Calculated properties

Task: estimate the DD-PBE0 on HSE06 geometries result for Cu on Zn's site next to S on O's site in wurtzite ZnO in P63mc (charge +1, spin 1, about Cs symmetry, nucleus: Zn with 4 O at 1.94 to 2.03 Å, 3.03 Å from the atom with the most spin) (remark: the isotropic part lacks core polarization).
Answer: isotropic ⁶⁷Zn hyperfine coupling a -3.41 MHz and axial ⁶⁷Zn hyperfine coupling b (A∥ = a + 2b) 0.43 MHz